DFT results

LiRh2Ge (Fm-3m); r²SCAN; volumetric mass density 9.42 g/cm3; energy relative to the most stable decomposition products -200 meV/atom; atomisation energy per atom 4.76 eV per atom; density of states at the Fermi energy 0.25 per eV per atom
Cu2BeSiTe4 (I-42m), (112) surface; r²SCAN+rVV10 (remark: may be polar); E_surf 0.59 J/m2
perovskite gadolinium scandate (100) surface; band alignment (HSE06, as a correction to r²SCAN) (remark: edges about 0.3 eV deeper on a face of like energy); HSE06 CBO vs. InP 3.34 eV; HSE06 VBO for holes coming from InP 1.49 eV; limiting energy barrier from InP at the lowest-energy facet with the HSE06 hybrid functional 1.49 eV
Sc3SiTe2 (C2/m); RPBE; energy of hydrogen adsorption with the revised Perdew–Burke–Ernzerhof (RPBE) functional 0.11 eV; energy of oxygen adsorption with the revised Perdew–Burke–Ernzerhof (RPBE) functional -1.28 eV; hydrogen adsorption energy minus oxygen adsorption energy calculated with the RPBE functional 1.39 eV
Hf2Al4C5 (P63mc); r²SCAN; weighted surface energy of the Wulff shape 1.57 J/m2; Wulff area fraction of the main facet family 56 %; flatness of the crystal's equilibrium form 1.414; elongation of the crystal's equilibrium form 1; sphericity Ψ of the equilibrium particle shape 0.83; 5 nm particle formation energy -0.354 eV per atom
Zr4MoZn3 (Im-3m); r²SCAN; surface energy γ of the lowest-energy face in its most stable termination 1.64 J/m2; work function Φ for the most stable facet and termination 4.02 eV
CrCoP (100) surface (Pnma); r²SCAN; E_surf 1.96 J/m2
Mg3UN4 (P2/c); r²SCAN; bulk modulus B 152 GPa